Crystal, System, Theory, Remark, Result
"substrate-free HfO2 film with a thickness of 8 cation layers, cut parallel to the (011) plane of the polar Pca21 crystal", "c as the polar axis, 2 O removed from each side per 37 Å² cell, 2 F added for every O removed", r²SCAN+rVV10, not checked against measurements; the k-mesh can miss a band edge, IP of the P+ surface 8.04 eV; IE of the P⁻ face 9.98 eV; depth of the conduction band minimum below the vacuum level of the positive polar face 4.50 eV; depth of the conduction band minimum below the vacuum level of the negative polar face 6.45 eV; theoretical energy band gap (counting any surface states) 3.53 eV
unmodified molybdenum (110), "ordered monolayer of the thiol C18H38S (R-SH → RS* + ½ H2, R = octadecyl), 4.09 molecules/nm², 2 per cell", rev-vdW-DF2, this kind of calculation missed its lab check, "monolayer height, measured from the uncoated surface's highest atom to the molecules' highest atom with H omitted 18.8 Å"
Pt_Mo in free-standing monolayer 2H-MoTe2, -, r²SCAN+rVV10, such values missed their lab check, E(+/2+) - E_VBM -0.34 eV; E_CBM - E(+/2+) 1.51 eV; absolute (+2/+1) transition level (vacuum level = 0) -5.41 eV; E(0/+) - E_VBM 0.22 eV; E_CBM - E(0/+) 0.95 eV; absolute (+1/0) transition level (vacuum level = 0) -4.85 eV
removal of one bromine atom from an isolated FeBr2(CO)2 molecule to leave FeBr(CO)2, -, B2GP-PLYP-D3(BJ)//ωB97X-D3(BJ), not checked against measurements; a ground state's spin is unsure; spin-contaminated, dissociation energy at 0 K 2.75 eV